Calculated properties

At the RPBE//r2SCAN+rVV10 level, the ligand transfer O* + PCl3 → O-PCl2* + Cl*, which hands Cl to a top Y atom (originally bonded to 5 O) on bare (111) facet of bixbyite-structured Y2O3 (1.94 nm² cell) (remark: not checked against measurements; the ligand ends on another atom) shows a reaction energy from the separated reactants to the product of -2.29 eV and an E_rxn at the lowest-energy site found, separated reactants → product of -2.83 eV.

At the HSE06-D3(BJ)//r2SCAN+rVV10 level, the reaction O-H* + O-Zr(C5H5)(NMe2)2* → (O)2Zr(C5H5)(NMe2)* + HNMe2 (later ligand exchange; following O-H* + ZrCp(NMe2)3 → O-Zr(C5H5)(NMe2)2* + HNMe2; the grafted Zr is bonded to one O of the surface) on Si(100)-2×1 surface with one OH and one H per dimer and all OH groups aligned on one side of the row (1.18 nm² cell) (remark: not checked against measurements; may be largely strain) shows a ΔE_rxn (to separated products) of 0.01 eV, a reaction energy to the adsorbed products, before desorption of -0.52 eV and an E_des of the gas-phase product of 0.53 eV.

According to r2SCAN+rVV10//rev-vdW-DF2, the reaction Ti(cyclo[CCHCHCHCH])(Cp)* → Ti(Cp)* + cyclo[CCHCHCHCH]* on Si/Ti-terminated C54-TiSi2(131) (axes a < b < c) (remark: this method puts whole depositions too far uphill; an adsorbate's ring lies on the surface, and has nearly left its metal) has an energy change of the surface reaction, each species adsorbed on its own of -0.15 eV.

At the r2SCAN+rVV10//rev-vdW-DF2 level, the reaction SiH3CH3* → CH3* + SiH3* on Si-terminated IrSi(011) (axes b < a < c) precovered with 7.6 Si per nm² (1.57 nm² cell) (remark: not checked against measurements) shows an energy change of the surface reaction, each species adsorbed on its own of -1.18 eV.